DFT results

1. HfO$_4$Zr (space group Pc), Zr vacancy defect, polar orthorhombic phase, Hf and Zr in alternate (001) planes, charge -3, spin 1/2, about C1 symmetry, nucleus: O with 1 Hf at 2.12 Å, 1 Zr at 2.13 Å and 1 O at 2.20 Å, with the most spin: HSE06 hybrid DFT (remark: this charge is never the stable one) ¹⁷O A$_{iso}$ -45.7 MHz, anisotropic ¹⁷O hyperfine coupling constant b (A∥ = a + 2b) -123 MHz, ¹⁷O quadrupolar coupling constant C$_Q$ -13.5 MHz, asymmetry of the EFG tensor 0.30, integrated spin magnetization in the atom's Voronoi volume 0.813 electrons, N$_s$↑ − N$_s$↓ in the atom's PAW sphere 0.012 electrons